Calculated properties

formula, space group, theory, mean atomic volume [Å^3/atom]
AgFeSc2, #123, PBEsol, 16.8
MgAuBiTe3, P21/m, r2SCAN, 30.2